DFT results

PBEsol gives Al3PSb2 (P3m1, #156) a formation energy of -0.20 eV per atom.

PBEsol gives Zn3CdP8 (P1, #1) a longitudinal speed of sound in a polycrystal of 5.755 km/s, a transverse speed of sound in a polycrystal of 3.238 km/s and an elastic Debye temperature of 394.2 K.